Simulation summary

SmTlPb2 (P4/mmm), element: Pb
functional: r2SCAN
average Pb 4f7/2 screening shift: -0.05 eV